First-principles data

Within HSE06 hybrid DFT, Bi5V2O12 (C2) is found to have a sizes of the largest moments within atomic spheres (V) of 0.78 μB.
CuHo2B8O16 (Pbam) was studied in r2SCAN shifted to the HSE06 gap, where its refractive index at 589 nm (along a) equals 1.62, its refractive index at 589 nm (along b) equals 1.70 and its refractive index at 589 nm (along c) equals 1.69.